AlMo in C2/m
functional: HSEsol
computed band gap: 0.00 eV